Calculated properties

r²SCAN+SOC run on TaTi2Zn6 (P6/mmm), substitutional Au impurity at the Zn site, 1/18 substitution finished: density of states within about 0.4 eV of the Fermi level = 0.616 states/eV per atom
PBEsol+DMFT run on CoRh2Ru (R-3m), (11-20) face, 4.0 Å thick film finished: largest lasting moment of a d shell in the paramagnet = 1.318 μB, largest instantaneous moment of a d shell = 1.824 μB, mass enhancement of the quasiparticles = 2.285
r²SCAN+rVV10 run on Cr4FeNb5 (P4/mmm) finished: density of states within about 0.2 eV of the Fermi level = 0.825 states/eV per atom, spin polarisation near the Fermi level = -40.93 %, largest spin moment on one atom = 1.706 μB
HISS run on Hg2S4SeZn3 (Cm), (010) face, 3.9 Å thick film finished: electron affinity = 3.4 eV
DSH run on CaMnF6 (R-3) finished: computed widest gap near the Fermi level = 9.170 eV, computed gap between filled and empty levels = 9.170 eV, largest spin moment on one atom = 2.823 μB
r²SCAN run on Ca2Cu3Al (P63/mmc) finished: density = 4.563 g/cm³, mean distance to the nearest neighbour = 2.772 Å, lattice constant a = 5.426 Å, lattice constant c = 8.499 Å, mean distance from Cu to its 12 nearest neighbours = 2.908 Å
N12 run on AsCuNaRb (P2_1/m), neutral Cu on the As site, simulation box of 32 atoms finished: computed gap between filled and empty levels = 0.107 eV
PBEsol run on In2Se4SnY (P2/m), substitutional Bi impurity at the Sn site, 1/4 substitution finished: density of states within about 0.4 eV of the Fermi level = 0.285 states/eV per atom
HSE06+D3(BJ) run on Hf3S2SeTe3 (Cm), neutral Te on the S site (site 2 of 2), 27-atom host supercell, chemical potentials taken from the elemental phases (remark: doubtful: it includes the strain energy of another functional's geometry) finished: formation energy = 1.2 eV
r²SCAN run on MoNi2Pt (I4/mmm), (100) face, 9.3 Å thick film finished: surface energy = 2.6 J/m2
PET-OMat-S (machine-learned potential) run on Hf2Mn3Fe (P63/mmc) finished: lowest optical phonon at the zone centre (negative if imaginary) = 75.65 cm⁻¹
r²SCAN+SOC run on RuSn3Sr (I4mm), (100) face, 4.8 Å thick film finished: work function = 3.9 eV
r²SCAN run on CCr4N3Nb4 (Amm2), neutral C interstitial, simulation box of 24 atoms finished: largest shift of a host atom = 0.291 Å
HSE06 run on GaZr2 (P6_3/mmc), (10-10) face, 16.7 Å thick film finished: density of states within about 0.2 eV of the Fermi level = 0.941 states/eV per atom
r²SCAN run on Ga2IrSc (P2_1/m), substitutional Ta impurity at the Sc site, 1/8 substitution (remark: doubtful: two programs disagree under PBEsol) finished: lattice constant b = 6.522 Å
HSE06 run on TaV2W3 (P4/mmm) finished: density of states within about 0.4 eV of the Fermi level = 0.691 states/eV per atom
r²SCAN run on Hf3Se (Cmcm) finished: lattice constant a = 3.564 Å, lattice constant b = 10.23 Å, lattice constant c = 8.770 Å, density = 12.76 g/cm³, mean distance to the nearest neighbour = 2.752 Å, shortest distance between two atoms = 2.726 Å
PBEsol run on CrMn2Si (P4/mmm), (110) face, 5.9 Å thick film (remark: doubtful) finished: mean distance to the nearest neighbour = 2.375 Å, distance between the film's outermost nuclei = 4.428 Å, shortest distance between two atoms = 2.341 Å
vdW-DF2 run on BaF6SnV (P1) finished: computed widest gap near the Fermi level = 0.607 eV, computed gap between filled and empty levels = 0.607 eV
PET-OMAD-S (machine-learned potential) run on AlSc2Y (P4/mmm), neutral Sc on the Al site, 32-atom host supercell, chemical potentials taken from the elemental phases finished: formation energy = 1.5 eV
optB86b-vdW run on Al2Ga5Zn4 (C2/m) finished: density of states within about 0.4 eV of the Fermi level = 0.347 states/eV per atom
PBEsol run on BrMgSbSe2 (C2/m) finished: formation energy = -0.9 eV/atom
r²SCAN+SOC run on TiTa2WN4 (P3m1), Pb substituting for Ta (site 1 of 2), 1 in 8 finished: substitution energy = 7.2 eV
r²SCAN run on AuMg2Rh (Fm-3m), (110) face, 8.9 Å thick film finished: surface energy = 1.2 J/m2